Simulation summary

H_i in tetragonal MgPt2Sb2Ti in #122 was studied in r2SCAN+rVV10, where its binding energy of one added H atom equals -1.33 eV, its volume that one added H atom takes up equals 2.6 Å³ and its change of the cell's net moment with one H atom added equals 0.00 μB.
Within r2SCAN, H<sub>i</sub> in Al<sub>9</sub>Rh<sub>2</sub>Cs in P6/mmm is found to have a binding energy of one added H atom of 0.49 eV, a volume that one added H atom takes up of 4.1 Å³ and a change of the cell's net moment with one H atom added of 0.00 μB.
Within r2SCAN, H<sub>i</sub> in Ti<sub>5</sub>CrN<sub>6</sub> in C2/m is found to have a binding energy of one added H atom of -2.43 eV, a volume that one added H atom takes up of 3.9 Å³ and a change of the cell's net moment with one H atom added of 0.11 μB.
Within r2SCAN, H<sub>i</sub> in CoNb<sub>5</sub> in Cmmm (remark: in a cell of 12 atoms) is found to have a binding energy of one added H atom of 0.55 eV and a volume that one added H atom takes up of 1.5 Å³.